| formula | symmetry | method | shear modulus [GPa] | Young's modulus [GPa] |
|---|---|---|---|---|
| tetragonal yttrium oxyfluoride | #129 | r²SCAN+rVV10 | 59 | 156 |